First-principles data

Pt$_5$GaSb$_2$ (Pbam), spin-unpolarized | PBE | D$_{calc}$ 14.67 g/cm3 | cohesive energy per atom 4.74 eV per atom | density of states at the Fermi level 0.37 per eV per atom
orthorhombic Y$_3$Ge$_5$ | r2SCAN | D$_{calc}$ 6.08 g/cm3 | formation energy ΔE$_{cp}$ relative to the most competing phases -15 meV atom⁻¹ | cohesive energy per atom 4.74 eV per atom | density of states at the Fermi level 0.35 per eV per atom